Relaxed structures from a DFT study of Nb on Si's site at the Lomer edge dislocation in Si (Fd-3m)

They can include metastable forms and reference structures, such as a clean host or a free molecule. Learned potentials proposed many of the starting structures, and made any amorphous part.

The defect in the dipole's cell (NbSi559, charge +1), relaxed in r2SCAN:
560
Lattice="19.118 -19.3038 -1.9265 19.1181 19.3038 1.9234 0 0 15.3992" pbc="T T T"
Si 19.188 -17.244 -0.004
Si 21.207 -15.861 -0.004
Si 17.376 -15.838 -0.004
Si 15.891 -11.672 -0.004
Si 19.624 -11.733 -0.005
Si 23.465 -11.728 -0.005
Si 12.116 -11.558 -0.004
Si 25.446 -10.365 -0.005
Si 14.042 -10.292 -0.004
Si 17.783 -10.307 -0.004
Si 21.549 -10.338 -0.005
Si 8.274 -6.466 -0.003
Si 12.115 -6.47 -0.004
Si 15.831 -6.301 -0.004
Si 19.548 -6.165 -0.004
Si 23.407 -6.15 -0.005
Si 27.357 -6.034 -0.005
Si 31.284 -6.041 -0.005
Si 10.196 -5.233 -0.003
Si 6.492 -5.016 -0.003
Si 13.9 -5.02 -0.003
Si 17.586 -4.805 -0.004
Si 21.418 -4.771 -0.004
Si 25.303 -4.728 -0.005
Si 33.34 -4.738 -0.004
Si 29.327 -4.583 -0.005
Si 9.011 -1.235 -0.003
Si 11.396 -1.239 -0.003
Si 5.411 -0.759 -0.002
Si 15.005 -0.755 -0.003
Si 1.54 -0.704 -0.002
Si 18.929 -0.666 -0.004
Si 26.756 -0.713 -0.005
Si 35.905 -0.664 -0.005
Si 31.97 -0.563 -0.005
Si 23.084 -0.323 -0.004
Si 18.846 -18.588 1.922
Si 17.572 -14.481 1.92
Si 21.389 -14.491 1.92
Si 19.525 -13.101 1.92
Si 23.391 -13.13 1.92
Si 15.82 -12.985 1.921
Si 10.188 -9.014 1.92
Si 14.047 -9.006 1.92
Si 17.788 -8.968 1.919
Si 21.553 -8.944 1.918
Si 25.448 -8.929 1.92
Si 29.313 -8.927 1.92
Si 8.261 -7.742 1.921
Si 12.121 -7.747 1.92
Si 15.893 -7.616 1.92
Si 23.472 -7.558 1.917
Si 19.635 -7.542 1.916
Si 27.378 -7.483 1.92
Si 10.2 -3.987 1.922
Si 6.588 -3.715 1.922
Si 13.813 -3.718 1.922
Si 17.413 -3.441 1.915
Si 21.286 -3.348 1.883
Si 25.189 -3.335 1.928
Si 33.473 -3.343 1.922
Si 29.354 -3.145 1.94
Si 8.512 -2.471 1.92
Si 11.89 -2.473 1.923
Si 4.989 -2.093 1.923
Si 15.415 -2.094 1.921
Si 19.228 -2.029 1.911
Si 35.573 -2.017 1.921
Si 23.15 -1.906 1.86
Si 31.578 -1.902 1.927
Si 7.935 1.9 1.922
Si 12.447 1.897 1.921
Si 3.932 2.027 1.922
Si 16.445 2.026 1.92
Si 20.284 2.066 1.917
Si 34.502 2.102 1.92
Si 27.588 2.398 1.895
Si 30.976 2.483 1.928
Si 10.19 3.114 1.921
Si 6.038 3.348 1.922
Si 14.338 3.348 1.922
Si 18.273 3.455 1.924
Si 25.639 3.64 1.872
Si 32.905 3.729 1.92
Si 29.255 3.967 1.9
Si 8.254 7.487 1.922
Si 12.127 7.485 1.922
Si 16.031 7.577 1.923
Si 19.864 7.587 1.926
Si 23.607 7.632 1.923
Si 27.364 7.742 1.92
Si 10.191 8.928 1.922
Si 14.052 8.938 1.922
Si 17.941 8.974 1.923
Si 21.717 8.995 1.922
Si 25.45 9.018 1.92
Si 29.301 9.007 1.919
Si 23.682 13.002 1.921
Si 16.113 13.142 1.922
Si 19.978 13.116 1.922
Si 18.114 14.503 1.922
Si 21.929 14.495 1.921
Si 27.13 -1.958 1.954
Si 23.882 2.099 2.046
Si 22.016 3.561 1.966
Si 19.195 -17.244 3.846
Si 21.212 -15.86 3.846
Si 17.386 -15.836 3.846
Si 15.891 -11.672 3.846
Si 19.624 -11.732 3.844
Si 23.464 -11.727 3.844
Si 12.114 -11.566 3.839
Si 25.446 -10.365 3.844
Si 14.039 -10.296 3.842
Si 17.782 -10.307 3.844
Si 21.548 -10.337 3.843
Si 8.275 -6.468 3.847
Si 12.112 -6.475 3.848
Si 15.832 -6.301 3.843
Si 19.555 -6.155 3.828
Si 23.4 -6.156 3.842
Si 27.357 -6.04 3.847
Si 10.196 -5.234 3.846
Si 6.494 -5.017 3.847
Si 13.898 -5.023 3.846
Si 17.586 -4.802 3.839
Si 21.426 -4.753 3.815
Si 25.297 -4.742 3.845
Si 33.34 -4.738 3.847
Si 9.005 -1.238 3.846
Si 11.387 -1.241 3.847
Si 5.41 -0.759 3.848
Si 14.978 -0.762 3.845
Si 1.538 -0.703 3.847
Si 18.851 -0.702 3.843
Si 22.717 -0.665 3.841
Si 35.902 -0.663 3.845
Si 26.678 -0.571 3.845
Si 31.963 -0.545 3.846
Si 7.544 0.55 3.847
Si 12.843 0.549 3.846
Si 3.602 0.674 3.848
Si 16.784 0.674 3.845
Si 20.655 0.725 3.844
Si 34.093 0.769 3.846
Si 30.496 1.239 3.849
Si 10.189 4.575 3.846
Si 6.164 4.745 3.847
Si 14.211 4.744 3.848
Si 25.576 4.969 3.828
Si 33.009 5.028 3.845
Si 29.288 5.214 3.832
Si 8.227 6.039 3.846
Si 12.15 6.038 3.847
Si 16.098 6.176 3.849
Si 23.675 6.309 3.84
Si 27.361 6.436 3.823
Si 31.212 6.459 3.835
Si 21.723 10.329 3.847
Si 25.455 10.301 3.846
Si 14.058 10.371 3.848
Si 17.951 10.36 3.849
Si 16.033 11.743 3.848
Si 19.877 11.749 3.847
Si 23.612 11.689 3.846
Si 12.133 11.818 3.848
Si 18.296 15.872 3.847
Si 22.121 15.85 3.847
Si 20.311 17.257 3.846
Si 31.287 -6.047 3.852
Si 29.331 -4.596 3.858
Si 24.535 0.75 3.9
Si 28.114 1.227 3.855
Si 18.097 4.819 3.852
Si 21.879 4.877 3.892
Si 19.935 6.238 3.862
Si 18.848 -18.587 5.771
Si 17.576 -14.479 5.771
Si 21.39 -14.49 5.771
Si 19.528 -13.098 5.77
Si 23.391 -13.129 5.77
Si 15.825 -12.983 5.773
Si 10.178 -9.034 5.771
Si 14.043 -9.013 5.77
Si 17.79 -8.963 5.764
Si 21.549 -8.946 5.768
Si 25.446 -8.93 5.769
Si 29.312 -8.928 5.771
Si 12.113 -7.76 5.77
Si 8.263 -7.745 5.772
Si 15.889 -7.619 5.768
Si 23.467 -7.561 5.767
Si 19.638 -7.534 5.758
Si 27.376 -7.485 5.771
Si 10.194 -3.989 5.771
Si 6.584 -3.715 5.772
Si 13.804 -3.721 5.771
Si 17.39 -3.453 5.769
Si 21.217 -3.425 5.766
Si 25.164 -3.346 5.77
Si 33.465 -3.339 5.77
Si 29.322 -3.119 5.771
Si 8.506 -2.472 5.771
Si 11.883 -2.475 5.772
Si 4.986 -2.092 5.772
Si 15.401 -2.095 5.77
Si 19.199 -2.044 5.769
Si 23.061 -2.017 5.772
Si 35.569 -2.016 5.77
Si 27.063 -1.909 5.776
Si 31.568 -1.894 5.771
Si 7.936 1.9 5.772
Si 12.446 1.898 5.771
Si 3.935 2.027 5.772
Si 16.445 2.025 5.771
Si 20.298 2.06 5.772
Si 24.094 2.107 5.795
Si 34.519 2.104 5.77
Si 27.618 2.472 5.774
Si 30.997 2.48 5.771
Si 10.19 3.114 5.771
Si 6.04 3.348 5.772
Si 14.339 3.346 5.772
Si 18.282 3.444 5.772
Si 22.102 3.471 5.777
Si 25.697 3.714 5.78
Si 32.92 3.726 5.77
Si 29.304 3.988 5.77
Si 8.253 7.486 5.771
Si 12.127 7.485 5.772
Si 16.031 7.577 5.774
Si 19.861 7.592 5.784
Si 23.617 7.625 5.769
Si 27.359 7.724 5.755
Si 10.191 8.928 5.772
Si 14.052 8.938 5.773
Si 17.94 8.977 5.778
Si 21.724 8.988 5.768
Si 25.455 9.014 5.769
Si 29.296 8.995 5.759
Si 23.684 13.001 5.771
Si 16.112 13.144 5.772
Si 19.98 13.114 5.773
Si 18.114 14.502 5.772
Si 21.93 14.494 5.771
Si 19.195 -17.244 7.696
Si 21.212 -15.86 7.695
Si 17.387 -15.836 7.695
Si 15.897 -11.665 7.696
Si 19.624 -11.73 7.696
Si 23.463 -11.726 7.695
Si 12.116 -11.564 7.704
Si 25.444 -10.364 7.695
Si 14.041 -10.293 7.7
Si 17.789 -10.296 7.696
Si 21.547 -10.335 7.695
Si 8.273 -6.469 7.696
Si 12.108 -6.477 7.693
Si 15.824 -6.306 7.695
Si 19.532 -6.182 7.695
Si 23.394 -6.164 7.695
Si 27.351 -6.036 7.695
Si 31.278 -6.038 7.695
Si 10.193 -5.234 7.696
Si 6.492 -5.017 7.696
Si 13.893 -5.025 7.694
Si 17.577 -4.809 7.695
Si 21.398 -4.796 7.695
Si 25.287 -4.742 7.695
Si 33.335 -4.735 7.695
Si 29.315 -4.578 7.695
Si 9.003 -1.239 7.696
Si 11.385 -1.242 7.697
Si 5.41 -0.76 7.697
Si 14.974 -0.763 7.696
Si 1.539 -0.703 7.697
Si 18.846 -0.705 7.696
Si 22.718 -0.664 7.696
Si 35.904 -0.662 7.694
Si 26.668 -0.552 7.695
Si 31.964 -0.543 7.695
Si 7.544 0.549 7.697
Si 12.84 0.548 7.696
Si 3.602 0.674 7.697
Si 16.781 0.672 7.696
Si 20.654 0.716 7.696
Si 24.53 0.756 7.696
Si 34.096 0.77 7.694
Si 28.124 1.235 7.695
Si 30.505 1.244 7.695
Si 10.189 4.575 7.697
Si 6.165 4.746 7.697
Si 14.213 4.743 7.697
Si 18.104 4.815 7.696
Si 21.917 4.83 7.696
Si 25.602 5.034 7.696
Si 33.015 5.029 7.696
Si 29.308 5.238 7.695
Si 8.227 6.039 7.696
Si 12.151 6.037 7.696
Si 16.103 6.173 7.696
Si 19.963 6.209 7.696
Si 23.674 6.316 7.696
Si 27.388 6.473 7.695
Si 31.228 6.473 7.695
Si 21.73 10.322 7.696
Si 25.459 10.297 7.695
Si 14.059 10.369 7.699
Si 17.947 10.368 7.697
Si 16.03 11.747 7.697
Si 19.882 11.745 7.697
Si 23.616 11.687 7.695
Si 12.134 11.814 7.701
Si 18.292 15.874 7.696
Si 22.118 15.851 7.696
Si 20.308 17.257 7.696
Si 18.846 -18.588 9.62
Si 17.572 -14.48 9.621
Si 21.389 -14.49 9.62
Si 19.525 -13.099 9.621
Si 23.39 -13.129 9.62
Si 15.823 -12.982 9.62
Si 10.188 -9.013 9.623
Si 14.049 -9.005 9.623
Si 17.792 -8.962 9.628
Si 21.55 -8.945 9.622
Si 25.446 -8.93 9.621
Si 29.312 -8.928 9.618
Si 8.261 -7.742 9.623
Si 12.122 -7.746 9.623
Si 15.894 -7.614 9.624
Si 23.468 -7.561 9.623
Si 19.639 -7.533 9.633
Si 27.376 -7.485 9.619
Si 10.194 -3.989 9.621
Si 6.584 -3.716 9.621
Si 13.803 -3.722 9.62
Si 17.389 -3.453 9.621
Si 21.217 -3.426 9.624
Si 25.164 -3.346 9.62
Si 33.465 -3.339 9.62
Si 29.322 -3.119 9.619
Si 8.506 -2.472 9.621
Si 11.883 -2.475 9.621
Si 4.986 -2.093 9.622
Si 15.4 -2.096 9.62
Si 19.198 -2.045 9.622
Si 23.061 -2.017 9.619
Si 35.569 -2.016 9.619
Si 27.063 -1.909 9.613
Si 31.568 -1.894 9.618
Si 7.936 1.9 9.621
Si 12.445 1.897 9.621
Si 3.935 2.027 9.622
Si 16.445 2.025 9.621
Si 20.298 2.06 9.62
Si 24.093 2.106 9.597
Si 34.519 2.104 9.619
Si 27.618 2.472 9.616
Si 30.997 2.479 9.62
Si 10.19 3.114 9.621
Si 6.04 3.348 9.621
Si 14.339 3.346 9.621
Si 18.282 3.444 9.62
Si 22.102 3.471 9.615
Si 25.697 3.714 9.611
Si 32.92 3.725 9.621
Si 29.304 3.989 9.62
Si 8.252 7.486 9.621
Si 12.127 7.484 9.621
Si 16.032 7.575 9.62
Si 19.861 7.592 9.608
Si 23.618 7.625 9.623
Si 27.361 7.725 9.635
Si 10.191 8.926 9.621
Si 14.054 8.934 9.621
Si 17.94 8.976 9.615
Si 21.724 8.988 9.624
Si 25.456 9.014 9.622
Si 29.297 8.996 9.631
Si 23.682 13.001 9.619
Si 16.109 13.146 9.622
Si 19.978 13.115 9.62
Si 18.112 14.503 9.62
Si 21.928 14.494 9.62
Si 19.188 -17.244 11.545
Si 21.207 -15.861 11.545
Si 17.376 -15.837 11.545
Si 15.892 -11.671 11.547
Si 19.624 -11.732 11.547
Si 23.464 -11.727 11.545
Si 12.116 -11.557 11.547
Si 25.445 -10.365 11.545
Si 14.043 -10.291 11.547
Si 17.783 -10.306 11.548
Si 21.548 -10.337 11.547
Si 8.274 -6.466 11.547
Si 12.115 -6.469 11.547
Si 15.833 -6.299 11.55
Si 23.4 -6.155 11.548
Si 27.358 -6.04 11.542
Si 31.288 -6.047 11.538
Si 10.196 -5.233 11.547
Si 6.493 -5.015 11.547
Si 13.901 -5.019 11.548
Si 25.298 -4.742 11.544
Si 33.34 -4.739 11.542
Si 29.331 -4.596 11.532
Si 9.005 -1.238 11.546
Si 11.387 -1.241 11.547
Si 5.41 -0.759 11.547
Si 14.978 -0.763 11.546
Si 1.539 -0.703 11.547
Si 18.851 -0.702 11.549
Si 22.717 -0.666 11.55
Si 35.902 -0.663 11.544
Si 26.678 -0.571 11.545
Si 31.963 -0.545 11.543
Si 7.544 0.549 11.546
Si 12.843 0.549 11.546
Si 3.602 0.673 11.547
Si 16.784 0.673 11.546
Si 20.655 0.724 11.547
Si 24.535 0.749 11.491
Si 34.093 0.769 11.542
Si 28.114 1.227 11.535
Si 30.496 1.238 11.541
Si 10.188 4.575 11.546
Si 6.164 4.746 11.546
Si 14.211 4.744 11.546
Si 18.097 4.819 11.542
Si 21.879 4.877 11.501
Si 33.012 5.031 11.543
Si 8.226 6.039 11.547
Si 12.149 6.037 11.546
Si 16.098 6.175 11.545
Si 19.935 6.238 11.53
Si 21.723 10.33 11.544
Si 25.455 10.301 11.545
Si 14.059 10.369 11.543
Si 17.951 10.36 11.544
Si 16.033 11.742 11.545
Si 19.877 11.749 11.545
Si 23.612 11.69 11.545
Si 12.134 11.814 11.542
Si 18.293 15.873 11.546
Si 22.118 15.85 11.546
Si 20.308 17.257 11.545
Si 19.556 -6.154 11.563
Si 17.588 -4.8 11.552
Si 21.427 -4.752 11.576
Si 25.576 4.97 11.563
Si 29.289 5.215 11.558
Si 23.675 6.308 11.551
Si 27.361 6.436 11.566
Si 31.213 6.46 11.554
Si 23.882 2.096 13.348
Si 29.354 -3.145 13.45
Si 27.13 -1.957 13.436
Si 22.016 3.559 13.426
Si 18.846 -18.588 13.471
Si 17.57 -14.482 13.47
Si 21.388 -14.491 13.47
Si 19.524 -13.101 13.47
Si 23.39 -13.13 13.47
Si 15.819 -12.986 13.471
Si 10.187 -9.014 13.471
Si 14.047 -9.005 13.471
Si 17.788 -8.967 13.472
Si 21.553 -8.944 13.472
Si 25.449 -8.929 13.47
Si 29.313 -8.927 13.47
Si 8.261 -7.741 13.472
Si 12.121 -7.747 13.471
Si 15.893 -7.616 13.472
Si 23.472 -7.558 13.472
Si 19.636 -7.541 13.475
Si 27.378 -7.483 13.47
Si 10.2 -3.986 13.472
Si 6.588 -3.713 13.472
Si 13.815 -3.715 13.472
Si 17.413 -3.44 13.477
Si 21.286 -3.348 13.508
Si 25.189 -3.335 13.462
Si 33.473 -3.344 13.468
Si 8.512 -2.47 13.473
Si 11.89 -2.473 13.472
Si 4.989 -2.092 13.472
Si 15.416 -2.091 13.472
Si 19.228 -2.029 13.481
Si 35.572 -2.017 13.469
Si 23.15 -1.906 13.531
Si 31.578 -1.903 13.462
Si 7.935 1.9 13.471
Si 12.447 1.897 13.472
Si 3.932 2.027 13.472
Si 16.445 2.025 13.472
Si 20.284 2.065 13.475
Si 34.503 2.102 13.469
Si 27.588 2.399 13.494
Si 30.977 2.484 13.462
Si 10.189 3.114 13.472
Si 6.038 3.348 13.471
Si 14.338 3.347 13.471
Si 18.273 3.453 13.469
Si 25.638 3.638 13.518
Si 32.906 3.73 13.468
Si 29.255 3.967 13.49
Si 8.253 7.487 13.471
Si 12.127 7.485 13.471
Si 16.031 7.577 13.47
Si 19.864 7.587 13.466
Si 23.607 7.632 13.468
Si 27.364 7.742 13.47
Si 10.191 8.928 13.471
Si 14.052 8.938 13.47
Si 17.941 8.974 13.47
Si 21.717 8.995 13.469
Si 25.45 9.018 13.471
Si 29.301 9.007 13.471
Si 23.682 13.003 13.47
Si 16.113 13.142 13.47
Si 19.978 13.116 13.471
Si 18.113 14.503 13.47
Si 21.929 14.495 13.471
Si 7.546 0.549 15.396
Si 12.856 0.55 15.396
Si 3.602 0.673 15.397
Si 16.82 0.681 15.396
Si 20.767 0.755 15.395
Si 34.094 0.766 15.394
Si 28.156 1.115 15.394
Si 30.55 1.251 15.394
Nb 25.111 1.375 15.398
Si 10.188 4.575 15.396
Si 6.164 4.745 15.396
Si 14.211 4.744 15.396
Si 18.097 4.819 15.396
Si 21.892 4.856 15.395
Si 25.577 5.017 15.395
Si 33.006 5.028 15.394
Si 29.292 5.236 15.394
Si 8.226 6.039 15.396
Si 12.149 6.038 15.396
Si 16.097 6.178 15.396
Si 19.944 6.229 15.395
Si 23.661 6.324 15.395
Si 27.371 6.467 15.395
Si 31.219 6.469 15.394
Si 21.723 10.329 15.395
Si 25.454 10.302 15.395
Si 14.058 10.371 15.396
Si 17.95 10.36 15.396
Si 16.033 11.743 15.396
Si 19.877 11.749 15.396
Si 23.611 11.69 15.395
Si 12.133 11.818 15.395
Si 18.296 15.873 15.396
Si 22.12 15.85 15.396
Si 20.31 17.257 15.395
